BEEF-vdW run on Br3RbV, (10-10)-oriented film, about 13 Å thick, with Cs for the outermost Rb finished: net spin moment = 0.6 μB per atom
DFT-PBEsol run on Ga3PdRh2Sc3 (space group P-62m), (10-10) surface, 12.4 Å film (remark: doubtful) finished: density of states within about 0.2 eV of the Fermi energy = 0.710 states/eV per atom
HSEsol run on Au3In4Sn2 (space group I-4m2), (100) surface, 4.6 Å film finished: E_vac − EF = 4.2 eV
hybrid DFT (HSE06) run on Au2CaGaGe (space group P4/nmm), neutral antisite Au on the Ge sublattice (AuGe), 30-atom cell, from the pure elements (remark: doubtful: it includes the strain energy of another functional's geometry) finished: defect formation enthalpy ΔHf = 0.5 eV
OFR2 run on S7SeTa3W (space group Cm) finished: density of states within about 0.4 eV of the Fermi energy = 0.504 states/eV per atom
DFT-PBEsol run on Ca4Au2Ge (space group R-3m) finished: compression modulus = 43 GPa
PET-MAD-S 1.6 (machine-learned potential) run on BaIr2GaSn (space group P4/nmm), neutral Sn-on-Ir antisite (4-fold site), 30-atom cell, from the pure elements finished: defect formation enthalpy ΔHf = 0.4 eV
hybrid DFT (HSE06) run on Mo4Nb3W (space group P4/mmm), Ta-for-Mo substitution (TaMo) (8-fold site), 6.25% Ta finished: density of states within about 0.4 eV of the Fermi energy = 0.497 states/eV per atom